Simulation summary

## Ni3Si (space group Pm-3m), osmium diffusion by exchange with a vacancy, on the Ni sublattice, in a pair with one Ni vacancy
PBEsol on r2SCAN geometries results
remark: the same calculation in r2SCAN missed its lab check
activation energy for diffusion with a frozen-in vacancy concentration: 1.19 eV

## TiSi (space group Pnma), antimony diffusion by exchange with a vacancy, on the Si site, paired with a V_Si, axes b < c < a
RPBE on r2SCAN geometries results
remark: the same calculation in r2SCAN missed its lab check
activation energy for diffusion with a frozen-in vacancy concentration: 2.59 eV

## NiSi2 (space group Fm-3m), tungsten diffusion by exchange with a vacancy, on the Ni sublattice, in a pair with one Ni vacancy
r2SCAN results
remark: this method missed its lab check
activation energy for diffusion with a frozen-in vacancy concentration: 3.51 eV

## NiAl (space group Pm-3m), cadmium diffusion by exchange with a vacancy, on the Ni sublattice, in a pair with one Ni vacancy
r2SCAN results
remark: this method missed its lab check; an upper bound
activation energy for diffusion with a frozen-in vacancy concentration: 2.67 eV